Simulation summary

r2SCAN molecular dynamics gives the recoil ejection of O from the surface of bare amorphous InGaZnO<sub>4</sub> (kick along the outward normal to the O atom, which has 2 O-Ga bonds to the surface and lies 0.38 Å below the highest atom, 1.16 nm² cell at 0 K, one trajectory after a recoil of 7.416 eV) (remark: a learned potential made the glass) an elevation of O relative to its starting height at an elapsed time of 5.94 fs of 0.53 Å, an elevation of O relative to its starting height at an elapsed time of 13.4 fs of 1.06 Å, an elevation of O relative to its starting height at an elapsed time of 23.64 fs of 1.58 Å, an elevation of O relative to its starting height at an elapsed time of 33.7 fs of 2.00 Å, an elevation of O relative to its starting height at an elapsed time of 49.91 fs of 2.58 Å and an elevation of O relative to its starting height at an elapsed time of 65.3 fs of 3.06 Å.